DFT results

hydroxylated α-Al2O3(0001), with 15.3 bridging OH per nm², reaction O-AlMe(OiPr)* + OH → O-Al(OH)(OiPr)* + Me (ligand's substitution by a radical; following O-H* + AlMe2(OiPr) → O-AlMe(OiPr)* + CH4; the grafted Al is bonded to one O and one OH of the surface), 1.37 nm² cell / r²SCAN+rVV10 / change in zero-point energy from the separated reactants to the separated products 0.00 eV
m-ZrO2(-111) surface hydroxylated with 4.5 bridge-bonded OH per nm², reaction O-Zr(C5H5)(NMe2)2* → O-ZrH(C5H5)(NMe2)* + MeN=CH2 (β-hydride elimination; following O-H* + ZrCp(NMe2)3 → O-Zr(C5H5)(NMe2)2* + HNMe2; the grafted Zr is bonded to two O of the surface), 1.33 nm² simulation cell / r²SCAN+rVV10 / difference in zero-point energy between the separated products and the reactant state (products minus reactant) -0.20 eV
amorphous phase of AlN, reaction Al-N + H2S → Al-SH + H-N of one molecule with one Al-N bond, one representative bond of length 1.9 Å between the attacked Al (bound to 4 N) and the departing N (bound to 4 Al, at 112°, 116° and 121° to the bond) / r²SCAN+rVV10 (remark: a learned potential made the glass; other bonds change too; the molecule falls apart with no barrier; the attacked bond doesn't fully break) / ZPE(products) − ZPE(free reactant molecule) − ZPE(empty glass) 0.21 eV
fluorine-terminated silicon (110) with one Si-F bond per top-layer atom, etch step (*Si)SiF3 + H2O(g) → *SiH + SiF3(OH)(g) (H2O breaking the last Si-Si back bond; once the site has reacted with 2 F2), lateral cell size: 1.25 nm² / r²SCAN+rVV10 (remark: may include the relief of strain in an etched pit) / ZPE(separated products) − ZPE(separated reactants) -0.03 eV
otherwise bare Ge(001)-(2×1), reaction SnH3* → SnH2* + H* (decomposition of an adsorbed fragment; the group's H moves to a surface Ge atom that is two bonds from its site, and its Sn atom bonds to a surface Ge atom that is two bonds from its site) at the two atoms of one dimer (Ge-SnH3 and Ge-H), 2.56 nm² simulation cell / r²SCAN+rVV10 (remark: a state with two lone dangling bonds may have a lower, spin-polarized form) / ZPE correction to the reaction energy 0.02 eV
α-cristobalite SiO2(101) with 4.9 single silanols per nm², reaction Mg-O-H* + SiMe3(NMe2) → Mg-O-SiMe3* + HNMe2 (next cycle's ligand exchange; following O-H* + MgCp2 → O-Mg(C5H5)* + CpH and then O-Mg(C5H5)* + H2O → O-Mg(OH)* + CpH; the grafted Mg is bonded to two O and one OH of the surface), 1.63 nm² cell / r²SCAN+rVV10 (remark: other bonds change too; the reference surface relaxed to a lower form; the starting fragment isn't quite the equation's) / ZPE(separated products) − ZPE(separated reactants) 0.04 eV
(110) ZnF2 with one additional ZnF2 unit, ligand transfer F* + Al(CH3)3 → CH3* + AlF(CH3)2, which hands CH3 to the added Zn atom (originally bonded to 5 F), in-plane supercell area: 1.65 nm2 / r²SCAN+rVV10 (remark: a surface atom is also pulled from its site) / ΔE_ZPE for the reaction, from isolated reactants to isolated products 0.02 eV
β-ZrF4(100), ligand transfer F* + SiCl4 → Cl* + SiFCl3, which hands Cl to a top Zr atom (originally bonded to 6 F; already with 2 Cl in place of as many F), 1.54 nm² cell / r²SCAN+rVV10 (remark: other bonds change too) / ΔE_ZPE for the reaction, from isolated reactants to isolated products 0.01 eV